Simulation summary

At the r2SCAN+rVV10 level, an m-ZrO2 (100) slab in vacuum (P21/c, 6 cation layers) (peroxide-type oxygen adsorption on both sides, 1 O per side per 28 Å² cell) (remark: not checked against measurements) shows a specific surface energy (mean of both faces, relative to the crystal and free O2 at 0 K) of 2.15 J m⁻², an E − E_ref (ref.: bulk monoclinic P21/c with isolated O2 at 0 K) of 618.3 meV per cation, an energy to add oxygen from O2 to the adsorbate-free film as peroxide, per added atom (negative if downhill) of 0.337 eV, an abs. face-to-face vacuum-level offset of 0.00 eV and a Δ(E_vac − E_VBM) relative to the bare film (bulk VBM, mean of the two faces) of 0.10 eV.
According to one-shot HSE06 on r2SCAN+rVV10 orbitals and geometries, a free-standing (001) film of 6 cation layers cut from polar orthorhombic (Pca21) HfO2 (polar axis c, with 1 × (F⁻ added on the positive face and O replaced by F on the negative face) per 26 Å² cell) (remark: not checked against measurements) has a specific surface energy (mean of both faces, relative to the crystal and free HF and H2O at 0 K) of 1.08 J m⁻², an excess energy over the bulk monoclinic (P21/c) polymorph and free HF and H2O molecules at 0 K of 365.9 meV per cation and a bulk energy difference ΔE, parent phase minus monoclinic (P21/c) phase of 71.9 meV per cation.
According to PBEsol on r2SCAN+rVV10 geometries, a free-standing (100) film of 8 cation layers cut from tetragonal (P42/nmc) Hf0.5Zr0.5O2 (indexed on a 3.6 × 3.6 × 5.2 Å cell, Hf and Zr in alternate planes, with 3 × (O replaced by 2 F) on each face per 37 Å² cell) (remark: not checked against measurements; it may have no barrier to the lower form; only metastable) has a specific surface energy (mean of both faces, relative to the crystal and free HF and H2O at 0 K) of -0.73 J m⁻², an excess energy over the bulk monoclinic (P21/c) polymorph and free HF and H2O molecules at 0 K of -104.9 meV per cation and an abs. face-to-face vacuum-level offset of 0.60 eV.
At the optB88-vdW//rev-vdW-DF2 level, the (10-12) surface of TaSi2 [P6422] (outer planes as cut: Ta/Ta/Si/Si at depths of 0.0/0.4/0.5/0.8 Å) (remark: not checked against measurements; the surface reconstructs far from this termination) shows a specific surface energy (at mid-range chemical potentials) of 2.68 J m⁻².